{"compound": "the reaction RhCp(CO)2(g) + 5/2 N2O(g) → Rh(s) + 3/4 CpH(g) + CO2(g) + 9/4 CO(g) + 5/2 N2(g) + 1/4 H2O(g)", "method": "CCSD(T) with measured sublimation enthalpies", "change in enthalpy on reaction, ΔH, at 298 K [eV]": -6.84}
{"compound": "reaction Ru(C6H6)(chd)(g) + 24 H2O(g) → Ru(s) + 12 CO2(g) + 31 H2(g)", "system": "chd: 1,3-cyclohexadiene", "method": "ωB97M-V with measured sublimation enthalpies", "remark": "this method missed its lab check", "change in enthalpy on reaction, ΔH, at 298 K [eV]": 8.80}
{"compound": "the reaction MoI4(g) + 2 HCHO(g) → Mo(s) + 2 CO(g) + 4 HI(g)", "method": "ωB97M(2) with measured sublimation enthalpies", "remark": "the same calculation in ωB97M-V missed its lab check", "change in enthalpy on reaction, ΔH, at 298 K [eV]": 0.37}
{"compound": "the reaction Ir(EtCp)(chd)(g) + 9/2 CH3CH2OH(g) → Ir(s) + 9/2 CH3CHO(g) + 13/2 C2H4(g)", "system": "chd: 1,3-cyclohexadiene", "method": "ωB97M(2) with measured sublimation enthalpies", "remark": "the same calculation in ωB97M-V missed its lab check", "change in enthalpy on reaction, ΔH, at 298 K [eV]": 5.73}
{"compound": "TaSi2(s) formation via TaI5(g) + 13/4 SiH2Cl2(g) → TaSi2(s) + 5/4 SiI4(g) + 13/2 HCl(g)", "method": "ωB97M-V with measured sublimation enthalpies and rev-vdW-DF2's formation energy of the solid", "remark": "this method missed its lab check", "change in enthalpy on reaction, ΔH, at 298 K [eV]": 2.68}
{"compound": "reaction NiCp2(g) + 2 SiH3N(CH3)2(g) → NiSi2(s) + 2 CpH(g) + 2 HN(CH3)2(g) + H2(g)", "method": "CCSD(T) with measured sublimation enthalpies and rev-vdW-DF2's formation energy of the solid", "change in enthalpy on reaction, ΔH, at 298 K [eV]": -1.04}
{"compound": "overall reaction Co(CO)4(g) + (2/3) Si3H8(g) = CoSi2(s) + 4 CO(g) + (8/3) H2(g)", "method": "ωB97M(2) with measured sublimation enthalpies and rev-vdW-DF2's formation energy of the solid", "remark": "the same calculation in ωB97M-V missed its lab check", "change in enthalpy on reaction, ΔH, at 298 K [eV]": 0.95}
{"compound": "reaction Co(iPr-dad)2(g) + 2 SiHCl3(g) → CoSi(s) + SiCl4(g) + 4 CH3CHCH2(g) + 4 HCN(g) + 2 H2(g) + 2 HCl(g)", "system": "iPr-dad: 1,4-diisopropyl-1,4-diazabutadiene", "method": "ωB97M-V with measured sublimation enthalpies and rev-vdW-DF2's formation energy of the solid", "remark": "this method missed its lab check", "change in enthalpy on reaction, ΔH, at 298 K [eV]": 6.86}
{"compound": "the reaction Rh(CH2CHCH2)3(g) + 3/2 Al(CH3)2Cl(g) → RhAl(s) + 1/2 AlCl3(g) + 3 CH3CHCH2(g) + 3/2 C2H2(g) + 3/2 H2(g)", "method": "ωB97M(2) with measured sublimation enthalpies and rev-vdW-DF2's formation energy of the solid", "remark": "the same calculation in ωB97M-V missed its lab check", "change in enthalpy on reaction, ΔH, at 298 K [eV]": 0.77}
{"compound": "reaction TiCl4(g) + 2 SiHCl3(g) + 4 H2(g) → TiSi2(s) + 10 HCl(g)", "method": "CCSD(T) with measured sublimation enthalpies and rev-vdW-DF2's formation energy of the solid", "change in enthalpy on reaction, ΔH, at 298 K [eV]": 6.74}
{"compound": "reaction 2 Ru(acac)2(CO)2(g) + 9 SiH2Cl2(g) → Ru2Si3(s) + 6 SiCl2(g) + 6 C2H2(g) + 12 CO(g) + 14 H2(g) + 6 HCl(g)", "system": "acac: acetylacetonate", "method": "CCSD(T) with measured sublimation enthalpies and rev-vdW-DF2's formation energy of the solid", "change in enthalpy on reaction, ΔH, at 298 K [eV]": 33.04}
{"compound": "reaction Ru(acac)2(CO)2(g) + 4/3 Al(CH3)3(g) → RuAl(s) + 1/3 Al(acac)(CH3)2(g) + 5/3 CH3CCC(CH3)O(g) + 17/6 CO(g) + 5/2 CH4(g) + 5/6 H2O(g)", "system": "acac: acetylacetonate", "method": "ωB97M-V with measured sublimation enthalpies and rev-vdW-DF2's formation energy of the solid", "remark": "this method missed its lab check", "change in enthalpy on reaction, ΔH, at 298 K [eV]": 1.90}
{"compound": "the reaction Mo(C6H6)2(g) + 2 SiHCl3(g) + 2 H2(g) → MoSi2(s) + 2 C6H6(g) + 6 HCl(g)", "method": "ωB97M(2) with measured sublimation enthalpies and rev-vdW-DF2's formation energy of the solid", "remark": "the same calculation in ωB97M-V missed its lab check", "change in enthalpy on reaction, ΔH, at 298 K [eV]": 1.70}
{"compound": "reaction Pt(CH3)3Cp(g) + SiH3CH3(g) → PtSi(s) + CpH(g) + 2 C2H4(g) + 3 H2(g)", "method": "ωB97M(2) with measured sublimation enthalpies and rev-vdW-DF2's formation energy of the solid", "remark": "the same calculation in ωB97M-V missed its lab check", "change in enthalpy on reaction, ΔH, at 298 K [eV]": -0.52}